{"formula": "CaN2 (calcium diazenide)", "sg": "I4/mmm", "xc": "r2SCAN", "modulus of elasticity in shear [GPa]": 33, "modulus of elasticity [GPa]": 87}